Calculated properties

According to r2SCAN meta-GGA, Ba3La8CdSe16 (space group P-4) has a high-frequency relative permittivity of 7.78.

According to strained cells' levels (r2SCAN, without spin-orbit coupling), lanthanum oxytelluride (La2O2Te) (space group I4/mmm, #139) (temperature: 300, bands: hse06, carriers: holes, doping: 19) has a hole deformation potential of 5.3 eV.

According to r2SCAN meta-GGA, Cu2Ge3As4 (space group I-4m2, #119) has a mass density of 5.56 g/cm³, a formation energy with respect to competing phases of 39 meV/atom, an atomisation energy per atom of 3.45 eV/atom and a total DOS at the Fermi energy of 0.36 per eV per atom.

At the r2SCAN+rVV10 level, wolframite-type scandium tantalate (space group P2/c, #13) shows a minimum optical vibrational frequency of 117 cm⁻¹, an ω_max(Γ) with LO–TO splitting of 843 cm⁻¹, a total bandwidth of hyperbolic dispersion of 507 cm⁻¹ and a wavenumber of the lowest infrared-active vibration of 173 cm⁻¹.

According to DFT (PBEsol), Mg5Na4Se5Cl4 (space group Pmn21, #31) has a net spin moment of 0.00 μ_B/atom.

At the r2SCAN+rVV10 level, lithium zirconium chloride (Li2ZrCl6) (space group P-31m, #162) shows an average volume per atom of 21.3 Å^3/atom.

At the r2SCAN meta-GGA level, Ni2Lu2Ca3 (space group Cmmm, #65) shows an average volume per atom of 28.2 Å^3/atom.

According to r2SCAN+D4, W2O5Cl2 (space group C2/m, #12) has an average volume per atom of 17.8 Å^3/atom.